Simulation summary

When the radium zinc rhenium oxide Ra2ZnReO6 (Fm-3m) is calculated with r2SCAN, the J_s is 0.084 T and the spin polarization at E_F is 100 %.